Simulation summary

InGa2P2Sb [Cm] by DFT (PBEsol) => ΔE_mix vs. Cm Ga3P2Sb and Cm In3P2Sb 15.35 meV per atom